Formula & Symmetry & Theory & Result \\
\hline
PbRu(PO$_4$)$_2$ & C2/m & r2SCAN shifted to the HSE06 gap & refractive index at 589 nm for light polarized at 25° to b 2.14; refractive index n at 28° from [100] (λ = 589 nm) 2.22; principal refractive index at 589 nm (axis inclined 16° to c) 2.39 \\
YbMgH$_4$ & Cmc2$_1$ & r2SCAN shifted to the HSE06 gap & refractive index along the a axis at 589 nm 3.77; n$_b$(589 nm) 3.42; refractive index n$_c$ at 589 nm 3.53 \\
Ba$_2$Ca$_2$BiAsO & I4mm & r2SCAN+rVV10 shifted to the HSE06 gap & n(E ⊥ c) at 589 nm 3.11; refractive index n$_c$ at 589 nm 3.18 \\
Cs$_2$UOBr$_5$ & I4mm & r2SCAN+U shifted to the HSE06 gap & n(E ⊥ c) at 589 nm 1.77; refractive index n$_c$ at 589 nm 1.78 \\
V$_2$(PO$_4$)$_3$ & P$\bar{1}$ & r2SCAN+U shifted to the HSE06 gap & refractive index at 589 nm for light polarized at 37° to b 2.37; principal refractive index at 589 nm (axis inclined 28° to c) 2.48; refractive index n at 58° from [100] (λ = 589 nm) 2.81 \\
K2AgClF6 & P-1 & r2SCAN shifted to the HSE06 gap & principal refractive index at 589 nm (axis inclined 22° to c) 1.45; refractive index n at 42° from [100] (λ = 589 nm) 1.58; refractive index at 589 nm for light polarized at 10° to b 1.73 \\
Ba2NpS4 & Pbam & r2SCAN+rVV10 shifted to the HSE06 gap & refractive index along the a axis at 589 nm 2.31; n$_b$(589 nm) 2.35; refractive index n$_c$ at 589 nm 2.46 \\
Ba$_2$SnTe$_3$ & C2/c & r2SCAN+rVV10 shifted to the HSE06 gap & refractive index along a* (λ = 589 nm) 3.20; refractive index n$_c$ at 589 nm 3.30; n$_b$(589 nm) 3.42 \\
α-ditin pyrophosphate & P2$_1$/c & r2SCAN shifted to the HSE06 gap & refractive index n at 21° from [100] (λ = 589 nm) 1.85; principal refractive index at 589 nm (axis inclined 46° to c) 1.89; n$_b$(589 nm) 1.89 \\
BaNiCo$_3$O$_8$ & R$\bar{3}$m & r2SCAN+U shifted to the HSE06 gap & n(E ⊥ c) at 589 nm 2.18; refractive index n$_c$ at 589 nm 2.21 \\
CsSb4O6Cl & P6/mmm & r2SCAN+rVV10 shifted to the HSE06 gap & n(E ⊥ c) at 589 nm 2.03; refractive index n$_c$ at 589 nm 1.88 \\
Rb$_2$MoO$_2$S$_2$ & C2/c & r2SCAN+rVV10 shifted to the HSE06 gap & principal refractive index at 589 nm (axis close to the bc-plane normal) 1.96; n$_b$(589 nm) 2.13; principal refractive index at 589 nm (axis inclined 4° to c) 2.41 \\